First-principles data

Formula, Space group, Case, Method, Mean distance to the nearest neighbour [Å], Shortest distance from Ni to its first shell of neighbours [Å], Longest distance from Ni to its first shell of neighbours [Å]
CoNiGeSi, Pm, "+2% biaxial strain in the (001) plane, other dimensions held", LDA, 2.288, 2.256, 2.836